Within r²SCAN, wurtzite aluminum nitride is found to have a ΔEf of -1.61 eV atom⁻¹. When it is measured, the formation enthalpy is -318 kJ/mol, or -1.648 eV/atom (hexagonal, 298 K).